bare Ru(0001) vs. a-Al2O3 (7.2 OH/nm²), initial uptake of (ethylcyclopentadienyl)(pyrrolyl)ruthenium with no inhibitor, precursor pressure at the surface 10 Pa | transition-state theory on rev-vdW-DF2//r2SCAN+rVV10 (no better than guessing on published processes) (remark: this method missed its lab check on sticking probabilities; first steps on ideal surfaces, not a film's selectivity; one patch of a glass that a learned potential made; the slab has a lower form; this approach missed its lab check on selectivity; uptake on Al2O3 is rough; uptake on Ru(0001) may be too high) | log10 of the uptake rate on Ru(0001) over that on Al2O3 (150 °C) 0.0 | log10 of the uptake rate on Ru(0001) over that on Al2O3 (350 °C) 5.8